Compound & Symmetry & Case & Functional & Volume per atom [Å3/atom] \\
\hline
trigonal Zr2InS3 & P-3m1 & ε_biax = +0.8% in the (10-10) plane & PET-OMAD-S (machine-learned potential) & 20.5 \\